DFT results

Calculations on gaseous In(vinyl)3 (name: trivinylindium) with r2SCAN-D4//ωB97X-D3(BJ) (remark: not checked against measurements) yield an ionisation energy (vertical) of 8.71 eV, an adiabatic IE of 7.94 eV, a vertical electron affinity (VEA) of 0.39 eV, an adiabatic electron affinity (AEA) of 0.71 eV and a vertical electron detachment energy of the anion of 1.36 eV. Calculations on gaseous Cu(vtms) (name: (vinyltrimethylsilane)copper) with B2GP-PLYP-D3(BJ)//ωB97X-D3(BJ) (remark: not checked against measurements) yield an ionisation energy (vertical) of 5.90 eV, an AIE (cation rearranges) of 5.39 eV, a vertical electron affinity (VEA) of 0.31 eV, an adiabatic electron affinity for forming the anion as weakly bound fragments of 0.93 eV and a VDE (anion optimizes to a loose complex of fragments) of 1.27 eV. With CCSD(T)//ωB97X-D3(BJ), we obtain for gaseous AlMe(vinyl) (name: methyl(vinyl)aluminium) (remark: not checked against measurements) an ionisation energy (vertical) of 7.07 eV, an adiabatic IE of 6.24 eV, a vertical electron affinity (VEA) of 0.72 eV, an adiabatic electron affinity (AEA) of 1.10 eV and a vertical electron detachment energy of the anion of 1.35 eV. Calculations on gaseous AuMe(PH3) (name: methyl(phosphine)gold) with CCSD(T)//ωB97X-D3(BJ) (remark: not checked against measurements) yield an ionisation energy (vertical) of 8.84 eV and an adiabatic IE of 8.47 eV. Calculations on gaseous InBr3(thf) (name: tribromo(tetrahydrofuran)indium) with r2SCAN-D4//ωB97X-D3(BJ) (remark: not checked against measurements) yield an ionisation energy (vertical) of 9.33 eV, an adiabatic IE of 9.08 eV, a vertical electron affinity (VEA) of 0.44 eV, an adiabatic electron affinity (AEA) of 1.69 eV and a vertical electron detachment energy of the anion of 2.59 eV. With B2GP-PLYP-D3(BJ)//ωB97X-D3(BJ), we obtain for gaseous TeCl(SH) (name: chloro(sulfanyl)tellurium) (remark: not checked against measurements) an ionisation energy (vertical) of 8.74 eV, an adiabatic IE of 8.53 eV, a vertical electron affinity (VEA) of 0.53 eV, an adiabatic electron affinity (AEA) of 2.01 eV and a vertical electron detachment energy of the anion of 3.40 eV. With CCSD(T)//ωB97X-D3(BJ), we obtain for gaseous ZnCl2(C2H4) (name: dichloro(ethylene)zinc) (remark: not checked against measurements) an ionisation energy (vertical) of 11.00 eV, a vertical electron affinity (VEA) of 0.09 eV, an adiabatic electron affinity (AEA) of 1.22 eV and a vertical electron detachment energy of the anion of 2.34 eV. Calculations on gaseous Sb(NH2)2 (name: diamidoantimony) with ωB97M-V//ωB97X-D3(BJ) (remark: not checked against measurements) yield an ionisation energy (vertical) of 6.94 eV, an adiabatic IE of 6.43 eV, a vertical electron affinity (VEA) of 0.33 eV, an adiabatic electron affinity (AEA) of 0.92 eV and a vertical electron detachment energy of the anion of 1.13 eV. With r2SCAN-D4//ωB97X-D3(BJ), we obtain for gaseous RuF2(CO)4 (name: tetracarbonyldifluororuthenium) (remark: not checked against measurements) an ionisation energy (vertical) of 9.65 eV, an adiabatic IE of 9.36 eV, a vertical electron affinity (VEA) of 1.08 eV, an adiabatic electron affinity for forming the anion as weakly bound fragments of 1.75 eV and a VDE (anion optimizes to a loose complex of fragments) of 3.21 eV. Calculations on gaseous GeH(OH)3 (name: trihydroxygermane) with r2SCAN-D4//ωB97X-D3(BJ) (remark: not checked against measurements) yield an ionisation energy (vertical) of 10.81 eV and an adiabatic IE of 10.32 eV. Calculations on gaseous GaH(NMe3) (name: hydrido(trimethylamine)gallium) with r2SCAN-D4//ωB97X-D3(BJ) (remark: not checked against measurements) yield an ionisation energy (vertical) of 6.91 eV and an adiabatic IE of 6.54 eV. Calculations on gaseous SnHCl2 (name: dichlorohydridotin) with PBE0-D3(BJ)//ωB97X-D3(BJ) (remark: not checked against measurements) yield an ionisation energy (vertical) of 9.18 eV, an adiabatic IE of 8.24 eV, a vertical electron affinity (VEA) of 2.45 eV, an adiabatic electron affinity (AEA) of 3.16 eV and a vertical electron detachment energy of the anion of 3.58 eV. With CCSD(T)//ωB97X-D3(BJ), we obtain for gaseous MgHEt (name: ethylhydridomagnesium) (remark: not checked against measurements) an ionisation energy (vertical) of 8.65 eV and an adiabatic IE of 8.03 eV. Calculations on gaseous Mo(O2CH)2 (name: bis(formato)molybdenum) with B2GP-PLYP-D3(BJ)//ωB97X-D3(BJ) (remark: not checked against measurements) yield an ionisation energy (vertical) of 8.63 eV and an adiabatic IE of 7.95 eV. With PBE0-D3(BJ)//ωB97X-D3(BJ), we obtain for gaseous ZrCp2Cl2 (name: dichlorobis(cyclopentadienyl)zirconium) (remark: not checked against measurements) an ionisation energy (vertical) of 8.43 eV, an adiabatic IE of 8.19 eV, a vertical electron affinity (VEA) of 0.48 eV, an adiabatic electron affinity (AEA) of 0.92 eV and a vertical electron detachment energy of the anion of 1.16 eV. With ωB97M-V//ωB97X-D3(BJ), we obtain for gaseous TeH(OSiMe3) (name: hydrido(trimethylsiloxo)tellurium) (remark: not checked against measurements) an ionisation energy (vertical) of 8.36 eV, an adiabatic IE of 8.00 eV, an adiabatic electron affinity (AEA) of 1.06 eV and a vertical electron detachment energy of the anion of 2.39 eV.